(1 0 0)-oriented SrTaIr surface [P4/nmm, #129], 6.8 Å thick film; r2SCAN; specific surface energy 1.49 J/m^2
Mn₂SnPb₃ [Fmm2, #42]; MACE-MPA-0 (machine-learned potential); shear sound speed (polycrystalline) 1.410 km s⁻¹; elastic Debye temperature θ_D 163.7 K
ordered Fe₂Ga₀.₅Al₂.₅ [P4/mmm, #123]; SevenNet-0 (machine-learned potential) (remark: doubtful: it relaxed to a cell whose proportions differ from the given one's by over 8%); volume per atom 12.7 Å³ per atom
MoRu₂Al [P4/mmm, #123]; PET-OMat-S (machine-learned potential) (remark: without LO-TO splitting); top zone-centre optical mode 349 cm-1
InGa6P2As5 [Cm], neutral Ga-on-P antisite (next to 2 Ga and 2 In), 28-atom cell, from the pure elements; PET-OMAD-S (machine-learned potential); defect formation enthalpy ΔH_f 2.02 eV
Ti₂ZnN [P6₃/mmc, #194]; sX-LDA; electronic DOS in a window of about ±0.4 eV centered on the Fermi energy 0.421 states/eV per atom
Y3Co2Ni [P4/mmm], (110) surface, 4.7 Å film; r2SCAN; vacuum work function 2.74 eV
2H-niobium diselenide; rVV10; electronic DOS in a window of about ±0.4 eV centered on the Fermi energy 0.753 states/eV per atom